* Ta$_2$Sb$_2$S$_7$ (Imm2, #44): r2SCAN+rVV10 formation energy -0.70 eV per atom
* Pt$_2$Pd$_3$Ta$_2$ (C2/m, #12): r2SCAN formation energy -0.63 eV per atom